Crystal, System, Method, Remark, Result
bare buckled-dimer Ge(100)-p(2×2) + F (9.4 nm⁻²), "recoil ejection of F from the surface, PKA: outermost F with 1 F–Ge bond to the surface, E_PKA = 5.41 eV, direction: outward normal, cell: 1.28 nm², temperature: 0 K, one trajectory", r2SCAN molecular dynamics, -, magnetization integrated over the atomic spheres of the F at 7.73 fs 0.00 μB; magnetization integrated over the atomic spheres of the F at 17.74 fs 0.00 μB; magnetization integrated over the atomic spheres of the F at 31.65 fs 0.52 μB; magnetization integrated over the atomic spheres of the F at 46.77 fs 0.60 μB; magnetization integrated over the atomic spheres of the F at 69.65 fs 0.62 μB
"reconstructed clean m-HfO2(001) surface, subsequently with O exchanged for 2 F (0.9 per nm²)", "recoil ejection of F from the surface, T = 0 K, cell area A = 1.06 nm², E_recoil = 8.717 eV, outward and ⊥ surface, outermost F bound to 2 substrate Hf atoms, single trajectory", r2SCAN molecular dynamics, the fragment may still share charge with the slab where its flight was stopped, magnetization integrated over the atomic spheres of the F at 55.91 fs 0.37 μB